First-principles data

According to r2SCAN on HSE06 geometries, a pair made of Fe at the Ga position and F at the N position (Fe_Ga–F_N) in gallium(III) nitride (GaN) (charge +1, spin 2, about Cs symmetry, nucleus: F with 3 Ga at 2.09 to 2.14 Å, part of the defect, 2.68 Å from the atom with the most spin) (remark: in a test radical the isotropic part was over 25% off the all-electron value) has a ¹⁹F isotropic hyperfine interaction A_iso of -43.4 MHz and an axial component b of the fluorine-19 hyperfine interaction (A∥ = a_iso + 2b) of 2.13 MHz.
According to HSE06 ΔSCF on r2SCAN+rVV10 geometries, an N atom (bonded to 2 C and Hf, and to Hf of the surface) of intact adsorbed HfCp(NMe2)3 on hydroxylated (-111) face of monoclinic-phase HfO2 bearing 2.3 terminal and 2.3 bridging OH groups per square nanometer (coverage 0.76 × 10¹⁴ cm⁻²) (remark: not checked against measurements) has a nitrogen 1s core-electron binding-energy shift relative to N bonded to 2 C and Hf in gaseous HfCp(NMe2)3, averaged over 3 such atoms of 0.75 eV.
At the r2SCAN ΔSCF on r2SCAN+rVV10 geometries level, a surface Ir atom (bonded to 9 Ir, and to Ti of the adsorbate; 0.1 Å above the adsorbate-free surface's top heavy atom) beside the adsorbed product of the step Ti(NMe2)4 → Ti(NMe2)3* + NMe2* on clean Ir(111) surface (coverage 0.98 × 10¹⁴ cm⁻²) (remark: its lab check passed, but had no case like this; the product may have lower forms) shows an Ir 4f7/2 binding energy (referenced to the Fermi level, calibrated to one measured line) of 60.41 eV, a XPS chemical shift of Ir 4f7/2 from the substrate component of -0.40 eV, an initial-state part of BE(Ir 4f7/2) − BE(substrate Ir 4f7/2) of -0.53 eV and an Ir 4f7/2 core-level shift from the substrate line (final-state part only) of 0.13 eV.
According to HSE06, a Si monovacancy near the interface between Si2N2O and Si(001) (4-fold Si-coordinated site in Si, 2.3 Å away from interface 1, E_F = E_V(Si), μ from elemental Si) (remark: one site in one model; a nearby site is lower; a lower state of another sort isn't counted; not converged with the cell's size; not checked against measurements) has a ΔH_f (q = -2) of 5.79 eV.
At the r2SCAN+rVV10 level, the band of the antisymmetric C-H stretch of CH3 bonded to Si (6 modes per cell) at the reacting site before the step O-SiMe3* + SiH(NMe2)3 → O-SiH(NMe2)2* + SiMe3(NMe2) (earlier: SiMe3(NMe2) binds at O-H and loses NMe2 as HNMe2) on α-cristobalite SiO2(101) with 4.9 single silanols per nm² (1.6 nm² cell) (remark: not checked against measurements) shows a surface-normal component of the infrared intensity per cell of 17 km/mol.
At the PBEsol level, the band of the Ge-H stretch of GeH bonded to Ge and two Si (one mode per cell) at the reacting site after the step Ge2H6(g) → Ge2H5* + H* (at the two atoms of one dimer (bare Ge and bare Ge)) on H/Si(001)-(2×1) (fully covered apart from the reacting sites) (cell area 2.4 nm²) (remark: not checked against measurements; the product may have lower forms) shows a surface-normal component of the infrared intensity per cell of 15 km/mol.
According to r2SCAN-D4/SMD//B3LYP-D4 with no outer waters, the aqueous conversion of [Hg(C2H3O2)(OH)(H2O)2] (distorted seesaw, singlet, ligand bound by 1 carboxyl O) to [Hg(C2H3O2)(OH)(H2O)] (T-shaped, singlet, ligand bound by 1 carboxyl O) (balanced by liquid water; ligand, in any protonation state: acetate) (remark: not checked against measurements) has a standard free energy change ΔG° at 25 °C of -7.0 kJ mol⁻¹.
According to HSE06 (relaxed in HSE06), chlorine incorporated in place of oxygen in the amorphous InGaZnO4 network (where the host O had one 1.91 Å bond to Zn and three bonds to In of 2.16, 2.16 and 2.29 Å) (remark: a learned potential made the glass; not checked against measurements; one site in one model) has a reaction energy for filling the oxygen vacancy with ½Cl2 (charge state 0 → +1, Fermi level at the CBM, negative if favorable) of -1.20 eV and a reaction energy for filling the oxygen vacancy with ½Cl2 (charge state +2 → +1, Fermi level at the CBM, negative if favorable) of -2.17 eV.
At the DD-RSH-CAM level, W at the Ge position (W_Ge) in rutile germania [P42/mnm] shows a photoluminescence linewidth at 300 K for recombination of a conduction-band electron with the defect in charge state +2 of 0.71 eV.
According to r²SCAN, Ga on Hf's site next to interstitial H in HfZrO4 [Pc] (an ordered alloy, in its lowest form at each charge) (remark: not checked against measurements) has a relaxation volume (charge state -2, electron reservoir at the VBM) of 3.4 Å³, a ΔV_rel (q = -2, E_F = E_C) of -0.7 Å³, a biaxial strain coefficient of the formation energy ((001) plane, tensile strain positive) in charge state -2, Fermi energy at the valence-band maximum of -47 meV/% and a slope of defect formation energy vs. tensile strain, uniaxial stress along [100], charge -2, Fermi level at the valence band edge of 33 meV/%.
At the r²SCAN level, an O atom (bonded to 2 Ga and 2 Zn; 2.85 Å from the defect) at interstitial H (charge -1; as a hydroxyl; nearest metals Zn at 2.3 Å, Zn at 2.5 Å, Zn at 2.6 Å, Zn at 2.6 Å and Ga at 2.8 Å) in a-GaZnO (Ga:Zn = 1:1) (remark: such values missed their lab check; a learned potential made the glass; metals trap two of the electrons) shows a ¹⁷O QCC (C_Q) of 3.27 MHz and an EFG asymmetry parameter η of 0.61.
According to r²SCAN, Mo replacing Si at the coincidence-lattice interface between Si-terminated CoSi2(111) and N-terminated TaN(0001) in the WC structure (solute substitution for Si at a distance of 0.6 Å from the interface plane, one solute per 0.86 nm², 7:12 surface-cell coincidence, 10.9° rotation, strain on TaN -2.2% and -2.2%) (remark: not checked against measurements; an idealized interface, with no sites tried inside the TaN; a lower structure may exist; the clean interface may be only metastable) has an E_seg vs. substitutional solute in bulk CoSi2 (E_seg < 0: segregation favored) of -0.42 eV.
At the TASK level, an As vacancy near the interface of pseudomorphic In0.5Al0.5As on In0.5Ga0.5As(001) (In0.5Ga0.5As side of interface 1, d = 3.7 Å, NN = 2 Ga + 2 In) (remark: one site in one model; the same calculation in HSE06 missed its lab check) shows a disproportionation energy U_eff for 2 D^q → D^(q+1) + D^(q−1), q = +2 of -0.52 eV and a disproportionation energy U_eff for 2 D^q → D^(q+1) + D^(q−1), q = +1 of 1.48 eV.
According to DD-PBE0 on HSE06 geometries, a pair made of Cl at the O position and Al at the Zr position (Cl_O–Al_Zr) in monoclinic zirconium dioxide (charge -1, spin 1/2, on the O site with 3 Zr at a mean 2.09 Å, about C1 symmetry, nucleus: Zr with 6 O at 2.11 to 2.29 Å and 1 Cl at 2.52 Å, with the most spin) (remark: not checked against measurements) has a ⁹¹Zr quadrupole coupling constant C_Q of -21.7 MHz.
At the r2SCAN with HSE06 band edges level, C at the O position (C_O) in beta-gallium(III) oxide [C2/m] (Wyckoff 4i, first shell of 3 Ga, mean neighbour distance 1.87 Å, at the chemical-potential limit most favourable to the defect (C: 0 eV, O: -3.37 eV, zero = pure element)) (remark: an unsure finite-size correction; not checked against measurements) shows a defect formation energy at the valence band maximum (q = +6) of -6.83 eV.
At the G0W0@ωB97X-D3(BJ)//ωB97X-D3(BJ) level, gaseous CoH(chd) (name: (1,3-cyclohexadiene)hydridocobalt) (remark: not checked against measurements) shows an ionisation energy of occupied level 13, counted from the highest, degenerate levels grouped of 12.2 eV, an ionisation energy of occupied level 14, counted from the highest, degenerate levels grouped of 12.3 eV, an ionisation energy of occupied level 15, counted from the highest, degenerate levels grouped of 12.6 eV, an ionisation energy of occupied level 16, counted from the highest, degenerate levels grouped of 12.6 eV, an ionisation energy of occupied level 17, counted from the highest, degenerate levels grouped of 13.2 eV and an ionisation energy of occupied level 18, counted from the highest, degenerate levels grouped of 13.3 eV.
According to LDA + Kubo-Greenwood on PBEsol geometries, Co randomly substituted for Ru in ruthenium metal (Ru) [P63/mmc] (concentration of 12.0 per 100 lattice sites, magnetic moments initialized parallel, no lattice vibrations, isotropic average) (remark: functionals differ widely on it) has a residual resistivity ρ_↑ of the spin channel parallel to the initial magnetic moments of 21 μΩ cm and a residual electrical resistivity of the down-spin subband alone (initial moments taken as spin up) of 21 μΩ cm.
According to r2SCAN with half a core hole, an O atom (neighbours Ga at 1.84 Å (which has 4 O), Ga at 2.00 Å (5 O), Zn at 2.05 Å (4 O), Zn at 2.18 Å (5 O)) in amorphous indium gallium zinc oxide with an atomic ratio of In:Ga:Zn = 3:2:1 (pristine structure from quench run 7, 1 eV line broadening, absolute energy scale set by the measured peak of ZnO) (remark: such values missed their lab check; a learned potential made the glass) has a rising-edge energy at 0.25 Mb in the O K-edge absorption spectrum of 532.67 eV, a center of gravity of the O K-edge absorption from 528 to 548 eV of 539.22 eV, a X-ray absorption peak energy E_p (O K edge, 1st of 2 peaks) of 535.4 eV and an E_peak (O K-edge XAS, 2nd of 2 peaks) of 538.5 eV.
At the rev-vdW-DF2 on r2SCAN+rVV10 geometries level, isolated Sr atom on defective free-standing ML InSe (one V_Se, upper face) (remark: the same calculation in r2SCAN+rVV10 missed its lab check) shows a transition-state energy relative to the isolated atom, for passage through the sheet of -1.77 eV and a transition-state energy for passing through the sheet, relative to an adatom on the pristine sheet of -0.15 eV.
At the PBEsol ΔSCF on r2SCAN+rVV10 geometries level, a C atom (bonded to 2 H, C and Ga, and to W of the surface; one of 3 alike) of intact adsorbed GaEt3 on clean W(110) surface (coverage 0.88 × 10¹⁴ cm⁻²) (remark: its lab check passed, but had no case like this; at best metastable, as a reacted form is lower) shows a C 1s binding energy (referenced to the Fermi level, calibrated to one measured line) of 283.79 eV.
According to optB88-vdW//rev-vdW-DF2, Co(CO)3(NO)* → Co(CO)3* + NO* on C2H5-precovered (3.3 nm⁻²) Al/Co-terminated CoAl(110) (surface cell area 0.91 nm²) (remark: the same calculation in rev-vdW-DF2 missed its lab check on clean surfaces' barriers; the barrier may be too high, as the path starts above the reactants' lowest state; the program warned about an electronic state) has an activation energy (E_a) relative to the adsorbed reactant state of 0.94 eV and an apparent activation energy relative to the gas-phase reactant of -2.35 eV.
According to HSE06, interstitial hydrogen in amorphous indium tin oxide (In:Sn = 1:1) (remark: a learned potential made the glass; not checked against measurements; the RPA puts such levels lower in energy) has a standard deviation σ of the site-resolved (+1/-1) charge-state transition levels (hydride centers only at charge -1) of 0.17 eV.
At the HSE06 level, Br at the O position (Br_O) in YAG (yttrium aluminum garnet) (remark: an unsure finite-size correction; a lower state may be missing; the carriers may be the host's own; a charge may not be stable; the host's gap may be too narrow; this method missed its lab check) shows a (+3/+5) CTL above the VBM of 0.36 eV and a (+3/+5) CTL below the CBM of 5.93 eV.
At the HSE06 level, a pair made of a missing Ga atom and N at the P position (v_Ga–N_P) in gallium(III) phosphide (GaP) (charge -2, spin 1/2, about C1 symmetry, nucleus: Ga with 4 P at 2.34 to 2.38 Å, 2.34 Å from the atom with the most spin) shows a Voronoi atomic spin population ρ of 0.006 electrons, an integrated s spin density inside the atomic PAW sphere of -0.003 electrons, a site-projected net spin of p character (PAW sphere) of -0.002 electrons and a d-projected spin magnetization within the atom's PAW sphere of 0.007 electrons.